{"compound": "amorphous InGaZnO4 (cooled at 3 K/ps)", "system": "O atom (bonded to 3 In and 1 Zn; 3.98 Å from the defect) at interstitial H (charge -1; as H on metal; nearest metals In at 1.9 Å, In at 2.0 Å, Ga at 2.7 Å, Ga at 2.8 Å and Zn at 3.0 Å)", "method": "HSE06 on r2SCAN geometries", "remark": "such values missed their lab check; a learned potential made the glass; usually not the lowest form at this charge", "¹⁷O quadrupolar coupling constant C_Q [MHz]": -2.76}